Formula, Symmetry, Case, Functional, Result
MgHg4S4Se, R3m, +0.8% biaxial strain in the (0001) plane, r²SCAN, total energy per atom referenced to zero strain 0.962 meV per atom; mean in-plane stress σ_∥ (positive = tensile) 0.734 GPa
Rb2HgGeSe4, No. 121, -1% biaxial strain in the (100) plane, PBEsol, total energy per atom referenced to zero strain 1.003 meV per atom; mean in-plane stress σ_∥ (positive = tensile) -0.563 GPa
monoclinic Cu2SiS3, Cc, +2.4% uniaxial strain along [001], PET-MAD-S 1.6 (machine-learned potential), total energy per atom referenced to zero strain 3.084 meV per atom; uniaxial stress (tension positive) 2.374 GPa
gallium(II) sulfide, No. 166, "-3% uniaxial strain along [11-20], other dimensions held", rev-vdW-DF2, total energy per atom referenced to zero strain 7.051 meV per atom; uniaxial stress (tension positive) -3.491 GPa
AgCu2SbTe4, No. 121, -0.75% biaxial strain in the (110) plane, MACE-MPA-0 (machine-learned potential), total energy per atom referenced to zero strain 0.660 meV per atom; mean in-plane stress σ_∥ (positive = tensile) -0.463 GPa
Mg2C3, Pnnm, +4.5% shear strain between [001] and [010], r²SCAN, total energy per atom referenced to zero strain 2.169 meV per atom; shear stress component 1.236 GPa
MgO, Fm-3m, +0.8% uniaxial strain along [110], PBEsol, total energy per atom referenced to zero strain 0.563 meV per atom; uniaxial stress (tension positive) 2.393 GPa
rocksaline MgMoN2, -, +2.25% shear strain between [0001] and [11-20], vdW-DF, total energy per atom referenced to zero strain 2.528 meV per atom; shear stress component 3.549 GPa
NaLiCdTiO4, I-4, -1.5% biaxial strain in the (001) plane, PBEsol, total energy per atom referenced to zero strain 0.902 meV per atom; mean in-plane stress σ_∥ (positive = tensile) -0.742 GPa
ordered Sn0.3Ge0.1Si0.6, No. 160, +2.25% shear strain between [0001] and [11-20], r²SCAN+D3(BJ)-ATM, total energy per atom referenced to zero strain 1.677 meV per atom; shear stress component 0.981 GPa
trigonal selenium, -, +2% uniaxial strain along [0001], rVV10, total energy per atom referenced to zero strain 1.958 meV per atom; uniaxial stress (tension positive) 1.195 GPa
BaPdSnSi2, No. 107, +4.5% shear strain between [001] and [110], MACE-MPA-0 (machine-learned potential), total energy per atom referenced to zero strain 5.903 meV per atom; shear stress component 1.835 GPa